We ran HSE06 on the (010) surface of Ga6P5Sb [Cm] (11.7 Å film) and found that its CBM depth below vacuum is 4.05 eV.
We ran TM on an isolated sheet of Hf3Zr2S2Se8 [Cm, #8] (1 layer thick) and found that its CBM depth below vacuum is 5.03 eV.
We ran HISS on the (11-20) surface plane of KLi2As [R-3m, #166] (film 11.0 angstroms in thickness) and found that its CBM depth below vacuum is 2.86 eV.
When the (100) surface plane of BaS3 (barium trisulfide) [Aea2, #41] (film 10.3 angstroms in thickness) is calculated with HISS, the CBM depth below vacuum is 2.59 eV.
We ran r2SCAN on the (010) surface plane of PbCd2SeTe2 [Cm, #8] (film 6.8 angstroms in thickness) and found that its CBM depth below vacuum is 3.70 eV.
When the (11-20) surface plane of MgCdSTe [R3m, #160] (film 10.8 angstroms in thickness) is calculated with HSE06, the CBM depth below vacuum is 3.56 eV.
When the (110) surface plane of Hf2FePtSb2 [I-42d, #122] (film 4.4 angstroms in thickness) is calculated with r2SCAN, the CBM depth below vacuum is 3.87 eV.
We ran PBEsol on the (010) surface plane of KGeF3 [P2_1/m, #11] (film 11.2 angstroms in thickness) and found that its CBM depth below vacuum is 1.82 eV.